First-principles data

clean (110)-oriented InAs surface, surface As atom (bonded to 3 In, and to Ti of the adsorbate; 0.4 Å below the adsorbate-free surface's top heavy atom) beside the adsorbed product of the step TiCl4 → TiCl3* + Cl*, coverage 0.64 × 10¹⁴ cm⁻² | r2SCAN ΔSCF on r2SCAN+rVV10 geometries (remark: its lab check passed, but had no case like this; the product may have lower forms) | core-level As 3d5/2 binding-energy shift (relative to the substrate's own line) 0.30 eV | initial-state part of the As 3d5/2 shift (relative to the substrate's own line) 0.12 eV | final-state (screening) part of the As 3d5/2 shift (relative to the substrate's own line) 0.18 eV
monoclinic ZrO$_{2}$ [P2$_{1}$/c, No. 14], C atom occupying an O lattice site paired with a Si atom occupying a Zr lattice site, charge +3, at a 3-fold site of O, C1 symmetry, atom: the defect's Si, with 4 O and 1 C as neighbours | r2SCAN | on-site force constant (stiffest axis, with all other atoms held) 40.6 eV/Å² | on-site force constant (middle axis, with all other atoms held) 29.3 eV/Å² | on-site force constant (softest axis, with all other atoms held) 20.0 eV/Å²
2H-AlN, Ca atom occupying an Al lattice site, q = -1 | HSE06 (partly with r2SCAN force constants) + T-matrix (remark: not checked against measurements; the defect's scattering is probably a little low; a charged defect's resonance can depend on the cell's size) | lowest resonant phonon-scattering frequency (sharp or broad, from the scattering phase shifts) 4.7 THz
β-Si3N4(0001) with 6.0 NH2 and 6.0 NH per nm², Si atom (in C2H7NSi; bonded to H and N, and to N of the surface) of the adsorbed product of the step N-SiH(NMe2)2* + H → N-SiH(NMe2)* + HNMe2 (earlier: SiH(NMe2)3 binds at N-H and loses NMe2 as HNMe2), coverage 0.67 per nm² | HSE06 ΔSCF on r2SCAN+rVV10 geometries (remark: not checked against measurements; the product may have lower forms) | core-level Si 2p3/2 binding-energy shift (relative to Si bonded to H and 3 N in gaseous SiH(NMe2)3) -1.43 eV
cubic BAs, Ag atom occupying a B lattice site | r2SCAN with HSE06 band edges (remark: such peaks were too low in GaN) | emission peak if radiative (hole capture at charge -1) 0.87 eV
gas-phase dissociative ionization e⁻ + AsMe2(OSiMe3) → AsMe(OSiMe3)⁺ + CH3 + 2 e⁻ | B2GP-PLYP-D3(BJ)//ωB97X-D3(BJ) (remark: not checked against measurements) | thermochemical threshold energy at 0 K 9.72 eV
SiH2(NEt2)2 adsorbed on fluorinated rutile SnO2(110), with 4.7 terminal F and 4.7 bridging F per nm², coverage 0.58 × 10¹⁴ cm⁻², molecular state | r2SCAN+rVV10 (remark: the gap nearly closes, so it's sensitive to the cell and method; at best metastable, as a reacted form is lower in r2SCAN+rVV10) | nonlocal dispersion term of the adsorption energy -0.56 eV
C-type Y$_{2}$O$_{3}$, Zr atom occupying an Y lattice site paired with a missing Y atom, charge -1, spin 1/2, on the Y site with 6 O at a mean 2.28 Å and the Y site with 6 O at a mean 2.28 Å, about C1 symmetry, nucleus: Y with 6 O at 2.20 to 2.37 Å, 2.28 Å from the atom with the most spin | DD-PBE0 on HSE06 geometries (remark: this charge is never the stable one; the isotropic part lacks core polarization) | isotropic ⁸⁹Y hyperfine coupling a 7.66 MHz | axial ⁸⁹Y hyperfine coupling b (A∥ = a + 2b) -0.17 MHz
hydroxylated w-ZnO(10$\bar{1}$0), 3.0 OH_t + 3.0 OH_b + 3.0 H$_{2}$O per nm², W atom (in F5W; bonded to 5 F, and to O of the surface) of the adsorbed product of the step O-H* + WF6 → O-WF5* + HF, coverage 0.75 × 10¹⁴ cm⁻² | r2SCAN on r2SCAN+rVV10 geometries (remark: the product may have lower forms) | Bader charge of W (ground state) 3.31 e
Re-substituted InGaZnO$_{4}$ (R3m, 11.1% of the Ga sublattice, 1.4×10²¹ cm⁻³), host crystal with unmixed Ga and Zn layers at its undoped r2SCAN lattice constants, regularly spaced neutral dopants on sites with mirror symmetry only, without spin-orbit effects | TASK on r2SCAN geometries (remark: not checked against measurements; another form is close in energy, and other methods may prefer it) | calculated mean energy of the majority-spin impurity band in the gap (above the valence band edge) 1.34 eV | calculated bottom of the majority-spin impurity band in the gap (above the valence band edge) 1.09 eV | calculated top of the majority-spin impurity band in the gap (above the valence band edge) 1.57 eV | filling of the majority-spin impurity band in the gap 100 % | share on Re of the majority-spin impurity band in the gap 64 % | share on Re's neighbors of the majority-spin impurity band in the gap 23 %
Ge-I, Au substitutional, at the measured lattice, charge -2, spin 1/2, about Cs symmetry, nucleus: Ge with 4 Ge at 2.45 to 2.46 Å, 4.05 Å from the atom with the most spin, mean of 2 alike | HSE06 (remark: sensitive to the k-mesh; the isotropic part lacks core polarization) | isotropic ⁷³Ge hyperfine coupling a -11.0 MHz | axial ⁷³Ge hyperfine coupling b (A∥ = a + 2b) -1.88 MHz
amorphous In-Zn oxide (In:Zn = 5:1), O atom (bonded to 3 In and 1 Zn at 2.02 to 2.21 Å), defect-free, quenched sample 7 | r2SCAN (remark: such values missed their lab check; a learned potential made the glass) | quadrupole coupling C_Q of ¹⁷O 1.89 MHz | field-gradient asymmetry η 0.56
gas-phase protolysis Pt(acac)2 + HN(CH3)2 → Pt(N(CH3)2)(acac) + Hacac, Hacac: acetylacetone (enol), acac: acetylacetonate | ωB97X-D3(BJ) | H-O distance (new bond in the second product) 1.01 Å | H-O Mayer bond order (new bond in the second product) 0.86
the reaction SiFN(CH3)2* → SiN(CH3)2* + F* on Si-terminated ZrSi2(021) (axes c < a < b) | harmonic transition-state theory on rev-vdW-DF2 (remark: this method missed its lab check on barriers; the barrier may be too low, as DFT didn't follow the whole path) | log10 of the forward rate constant in s⁻¹ (200 °C) 8.2 | log10 of the forward rate constant in s⁻¹ (300 °C) 9.1 | log10 of the forward rate constant in s⁻¹ (400 °C) 9.7 | log10 of the backward rate constant in s⁻¹ (300 °C, per site at unit coverages) 5.4
GaAs(110) passivated with OH on Ga and H on As, one on each top-layer atom, reaction O-H* + Hf(NMe2)4 → O-Hf(NMe2)3* + HNMe2 (first ligand exchange), 1.35 nm² slab cell | rev-vdW-DF2//r2SCAN+rVV10 (remark: not checked against measurements; a more strongly bound state lies off this path) | adsorption energy before reaction (negative if bound) -1.06 eV
oxygen vacancy near the interface between amorphous Al$_{2}$O$_{3}$ and ZnO(11$\bar{2}$0), 5.3 Å into the amorphous Al2O3 from interface 1, total charge +2, reaction: H in the O vacancy + H on a nearby anion → the vacancy + H2 | r2SCAN + harmonic transition-state theory (remark: one path at one site in one model; the reactants have a lower arrangement; only H's modes are counted, with one too many at the saddle; no tunnelling; not checked against measurements) | kinetic isotope effect on the forward rate, hydrogen over deuterium (at 125 °C) 1.5 | kinetic isotope effect on the forward rate, hydrogen over deuterium (at 400 °C) 1.2
antipolar orthorhombic (Pbca) Hf0.5Zr0.5O2 with Cr on 12.5% of the cation sites and compensating vacancies on 3.12% of the O sites, stress-free, one quasi-random Hf14Zr14Cr4O62 cell | LDA (remark: not checked against measurements) | shortest edge of the pseudocubic cell 4.959 Å | middle edge of the pseudocubic cell 4.980 Å | longest edge of the pseudocubic cell 5.138 Å
Al$_{2}$O$_{3}$ (amorphous, 7.2 surface OH per nm²), Zr atom (in C12H33N4Zr; bonded to 4 N, and to O of the surface) of reacted Zr(NEtMe)4 (turned into C12H33N4Zr (with H from the slab, on O)), coverage 0.45 × 10¹⁴ cm⁻² | r2SCAN ΔSCF on r2SCAN+rVV10 geometries (remark: its lab check passed, but had no case like this; one small patch, and a learned potential made the glass; the surface is metastable, as it has a lower form; its calibration, in a metal, may not carry over; other products may be lower; less sure for a transition metal in a compound) | core-level Zr 3d5/2 binding energy (from the vacuum level of the adsorbate-free surface, calibrated to one measured line) 185.76 eV
polar Pca2₁ phase of HfO$_{2}$ with 3.12 cat.% Mg and 6.25 cat.% Ta, mechanically free, single SQS configuration Hf$_{29}$Ta$_{2}$MgO$_{64}$, uniform polarization flip, spacer layers turn polar and polar layers turn into spacers | LDA (remark: not checked against measurements) | switching barrier 121.4 meV per formula unit | energy of the reversed state relative to the start, with the dopants left in place -1.0 meV per formula unit | spontaneous polarization (half the charge switched along c) 56.7 μC/cm²
amorphous indium gallium zinc oxide with an atomic ratio of In:Ga:Zn = 2:3:1, Ga atom (neighbours O at 1.78, 1.81 and 1.90 Å; H at 1.67 Å; nearest metal Ga at 3.09 Å; 1.67 Å from the defect) at an O vacancy holding one H (charge +1; as H on metal; the missing O was bonded to 2 In and 1 Ga; nearest metals Ga at 1.9 Å, In at 1.9 Å, In at 2.5 Å, Ga at 2.9 Å and Zn at 3.0 Å) | r2SCAN (remark: not checked against measurements; a learned potential made the glass; without the cell's charged background, about 0.2 eV higher per unit of positive charge; with the core hole its sign may differ) | initial-state Ga 1s binding-energy shift (relative to its element's mean in the defect-free film) 0.71 eV | initial-state Ga 1s binding-energy shift (relative to the same atom without the defect) 0.84 eV
tetragonal MoSi$_{2}$ [I4/mmm, No. 139], vacancy-mediated migration of Cd, on the Si sublattice, in a pair with one Si vacancy | r2SCAN (remark: this method missed its lab check; may not be converged with the cell's size) | activation energy of diffusion at a fixed vacancy concentration 0.93 eV
formation of TiCl$_{3}$ and GeH$_{3}$Cl from TiCl$_{4}$ and GeH$_{3}$ via gas-phase abstraction | collision-limit rate theory on PW6B95-D3(BJ)//ωB97X-D3(BJ) (remark: not checked against measurements; no saddle was found, and the real rate may be far lower) | log10 of an upper bound on the rate constant in cm³ molecule⁻¹ s⁻¹ (100 °C, high-pressure limit) -9.5 | log10 of an upper bound on the rate constant in cm³ molecule⁻¹ s⁻¹ (200 °C, high-pressure limit) -9.5 | log10 of an upper bound on the rate constant in cm³ molecule⁻¹ s⁻¹ (300 °C, high-pressure limit) -9.4 | log10 of an upper bound on the rate constant in cm³ molecule⁻¹ s⁻¹ (400 °C, high-pressure limit) -9.4
amorphous In-Zn-O with In:Zn = 1:2, O atom (neighbours Zn at 1.97 Å (which has 4 O), Zn at 1.97 Å (5 O), In at 2.16 Å (5 O), In at 2.21 Å (5 O); 3.61 Å from the defect) at an O vacancy (charge +2; the missing O was bonded to 2 In and 2 Zn; nearest metals Zn at 2.1 Å, Zn at 2.3 Å, In at 2.4 Å, In at 2.4 Å and Zn at 2.8 Å) | LAK on r2SCAN geometries (remark: such values missed their lab check; a learned potential made the glass; includes a lasting rearrangement of the glass) | quadrupole coupling C_Q of ¹⁷O 1.77 MHz | field-gradient asymmetry η 0.61
gaseous BCl2(StBu), name: (tert-butanethiolato)dichloroborane | G0W0@ωB97X-D3(BJ)//ωB97X-D3(BJ) | binding energy of occupied level 7 (counted from the highest, with levels of like energy grouped) 13.5 eV | binding energy of occupied level 8 (counted from the highest, with levels of like energy grouped) 13.6 eV | binding energy of occupied level 9 (counted from the highest, with levels of like energy grouped) 14.3 eV | binding energy of occupied level 10 (counted from the highest, with levels of like energy grouped) 14.6 eV | binding energy of occupied level 11 (counted from the highest, with levels of like energy grouped) 15.8 eV | binding energy of occupied level 12 (counted from the highest, with levels of like energy grouped) 16.9 eV
TiO$_{2}$(101) (anatase, clean surface), C atom (bonded to 2 H, C and Al, and to Ti of the surface) of intact adsorbed AlEt3, coverage 0.86 × 10¹⁴ cm⁻² | HSE06 ΔSCF on r2SCAN+rVV10 geometries (remark: its lab check passed, but had no case like this; at best metastable, as a reacted form is lower) | core-level C 1s binding energy (from the vacuum level of the adsorbate-free surface, calibrated to one measured line) 288.83 eV
the aqueous cleavage of the Si-N bond of Si(OSiH3)(NH2)2-NHSiH3 (a cluster model of silicon oxynitride) by HF with H3PO4, 3 further explicit waters, etchant at 1 mol/L, its parts already together, associative path | r2SCAN-D4/SMD//B3LYP-D4 (remark: this method missed its lab check) | Gibbs energy of the first transition state relative to the separated reactants (Si-F forms, 25 °C) -4.2 kJ/mol | Gibbs energy of the first intermediate relative to the separated reactants (adduct, 25 °C) -56.6 kJ/mol | Gibbs energy of the second intermediate relative to the separated reactants (adduct, 25 °C) -78.3 kJ/mol | Gibbs energy of the third transition state relative to the separated reactants (Si-O forms, 25 °C) -41.2 kJ/mol | Gibbs energy of the third intermediate relative to the separated reactants (adduct, 25 °C) -73.7 kJ/mol | Gibbs energy of the fourth transition state relative to the separated reactants (2 H transfers, 25 °C) -70.9 kJ/mol
polar orthorhombic (Pca21) HfO$_{2}$ with N on 1.56% of the anion sites and H on 1.56% of the anion sites, stress: 0, cell: Hf$_{32}$O$_{62}$NH, polarization reversal path: lowest found without constraints, formula units switched: 32 | HSE06 on r2SCAN+rVV10 geometries | calculated band gap (at the transition state) 5.44 eV
amorphous In-Ga-Zn oxide (In:Ga:Zn = 2:1:1), Zn atom (bonded to 4 O; 3.19 Å from the defect) at an O vacancy with one H 2.3 Å away (charge -1; as H on metal; the missing O was bonded to 1 In and 2 Ga; the metals nearest to the vacant site are Ga at 1.7 Å, In at 1.7 Å, Ga at 2.2 Å, Zn at 3.2 Å and In at 3.2 Å) | r2SCAN (remark: not checked against measurements; a learned potential made the glass; it may ionize in a larger cell; metals trap two of the electrons, and in HSE06 such forms are almost never as stable as charge +1; without the cell's charged background, about 0.2 eV higher per unit of positive charge; with the core hole its sign may differ) | initial-state Zn 1s binding-energy shift (relative to its element's mean in the defect-free film) 0.37 eV | initial-state Zn 1s binding-energy shift (relative to the same atom without the defect) 0.18 eV
CH$_{4}$ on GaN(0001) whose topmost Ga atoms carry H at 75% occupancy, coverage 0.95 × 10¹⁴ cm⁻², molecular state | r2SCAN+rVV10 (remark: not checked against measurements; the slab has an unscreened polarization field) | adsorption energy (negative if bound) -0.36 eV
Rh(acac)3* → Rh(CH$_{3}$C(O)CHC(CH$_{2}$)O)(acac)2* + H* step on rhodium (211) bearing 5.6 adsorbed CO per nm², 1.78 nm² cell, acac: acetylacetonate | RPBE//rev-vdW-DF2 | energy of the transition state less that on the clean surface, both relative to the gas 1.06 eV
IrSi [Pnma], MnP-type structure, axes b < a < c, in tension along [100], other stresses relaxed | PBEsol (remark: not checked against measurements; the crystal gives way abruptly) | engineering tensile strain at the peak stress 4.6 %
cubic W [Im$\bar{3}$m, No. 229], dissolved Bi | PBEsol on r2SCAN geometries (remark: the same calculation in r2SCAN missed its lab check on differences between solutes) | equilibrium activation energy of diffusion by vacancies, from its most stable site 4.59 eV